Cs2Au6Se3S in Cm / r²SCAN / ΔEf: -0.55 eV/atom